Within DFT (r2SCAN), tetragonal AlNbCu₂ in P4/mmm, no. 123 is found to have a shear modulus of 60.4 GPa, an E of 161 GPa, a Poisson's ratio ν of 0.33, a volumetric mass density of 7.43 g/cm³, a bulk modulus of 160 GPa and an A_U of 3.1.
monoclinic Al₂Ba₃Ge₄ in C2/m, no. 12 was studied in DFT (r2SCAN), where its bulk modulus B equals 46 GPa.
ZrCu2Al5 in I4/mmm was studied in DFT (r2SCAN) (remark: metallic, and in good metals electrons carry most of the heat), where its ratio of bulk modulus to shear modulus equals 1.54, its longitudinal speed of sound equals 6.81 km s⁻¹, its sound velocity v_T (shear mode) equals 4.01 km s⁻¹, its mean acoustic wave velocity equals 4.45 km s⁻¹, its Debye temperature (Θ_D) equals 537 K and its minimal lattice thermal conductivity (k_min) equals 1.4 W/m·K.
orthorhombic Pd₂CuF₁₁ in Ibam, no. 72 was studied in r2SCAN+rVV10, where its density of states at the Fermi energy equals 0.72 per eV per atom.
Within DFT (r2SCAN), rhombohedral Zn₂Rh₃Si₂ in R3̄m, no. 166 is found to have a bulk modulus B of 178 GPa.
Within DFT (r2SCAN), tetragonal Pt₃Rh₅ in P4/mmm, no. 123 is found to have a Rh 4d orbital occupancy per atom of 8.1, a mean energy of the filled rhodium 4d states measured from the Fermi level of -3.02 eV, a Pt 5d orbital occupancy per atom of 8.8 and a mean energy of the filled platinum 5d states measured from the Fermi level of -3.84 eV.
Within r2SCAN+rVV10, monoclinic C₁₅H₁₂ClN₅O in P2₁, no. 4 is found to have a C 2p orbital occupancy per atom of 2.8, a centroid of the occupied C 2p PDOS (E_VBM = 0) of -4.85 eV, a H 1s orbital occupancy per atom of 0.7, a centroid of the occupied H 1s PDOS (E_VBM = 0) of -5.87 eV, an O 2p orbital occupancy per atom of 4.7 and a centroid of the occupied O 2p PDOS (E_VBM = 0) of -3.44 eV.
Within r2SCAN+rVV10, monoclinic C₁₀H₁₂CdN₁₀O₄S₂ in P2₁/c, no. 14 is found to have an EFG tensor eigenvalue V_zz for Cd of 6.75 ×10²¹ V/m², an EFG asymmetry parameter η at the Cd site of 0.87, an EFG tensor eigenvalue V_zz for S of 21.0 ×10²¹ V/m², an EFG asymmetry parameter η at the S site of 0.25, a magnitude of C_Q(S) of 35.2 MHz and a maximum sulfur nuclear quadrupole resonance (NQR) frequency of 17.8 MHz.
TiCoPtIn in F-43m was studied in DFT (r2SCAN), where its mean net atomic charge of Ti from Bader analysis equals 1.48 e, its mean net atomic charge of Co from Bader analysis equals -0.22 e, its mean net atomic charge of Pt from Bader analysis equals -1.69 e and its mean net atomic charge of In from Bader analysis equals 0.43 e.
Within DFT (r2SCAN), monoclinic PdTa₂S₅ in C2/m, no. 12 is found to have an ε″ (interband, 3 eV) of 8.0 and an ε″ (interband, 5 eV) of 9.0.
tetragonal ZnPt₅Te in P4/mmm, no. 123 was studied in hybrid DFT (HSE06), where its theoretical SOC-corrected band gap equals 0.00 eV.
Within DFT (r2SCAN), orthorhombic AlAgMg₂ in Pmmm, no. 47 is found to have an unscreened intraband plasma energy of 7.71 eV, a lowest unscreened intraband plasma energy over electric-field directions of 7.23 eV, a lowest-energy plasmon of 11.53 eV, a −ε′/ε″ (633 nm) of 1.6, a solar absorptance of an opaque sample of 16 % and a fraction of daylight transmitted by a 10-nm-thick film of 18 %.
monoclinic HfU₂Rb₂Se₆ in C2/m, no. 12 was studied in r2SCAN+rVV10, where its average volume per atom equals 32 Å³/atom.
Within r2SCAN+rVV10, monoclinic C₄H₄N₂OS in P2₁/c, no. 14 is found to have a N 2p orbital occupancy per atom of 3.3, a centroid of the occupied N 2p PDOS (E_VBM = 0) of -6.09 eV, a S 3p orbital occupancy per atom of 4.4 and a centroid of the occupied S 3p PDOS (E_VBM = 0) of -1.15 eV.
Within DFT (r2SCAN), MoPt6Zn in P4/mmm is found to have a Mo 4d orbital occupancy per atom of 5.1, a mean energy of the filled molybdenum 4d states measured from the Fermi level of -3.88 eV, a Pt 5d orbital occupancy per atom of 9.0, a mean energy of the filled platinum 5d states measured from the Fermi level of -3.90 eV, a Zn 3d orbital occupancy per atom of 10 and a mean energy of the filled zinc 3d states measured from the Fermi level of -7.55 eV.
tetragonal UCaNa₂S₄ in I4̄m2, no. 119 was studied in r2SCAN shifted to the HSE06 gap, where its refractive index n (λ → ∞) equals 2.15, its ε_inf equals 4.63, its refractive index at 589 nm equals 2.25, its birefringence Δn at long wavelengths equals 0.026, its optical anisotropy Δn (589 nm) equals 0.029 and its photon energy at which the direct absorption coefficient reaches 1 μm⁻¹ equals 2.72 eV.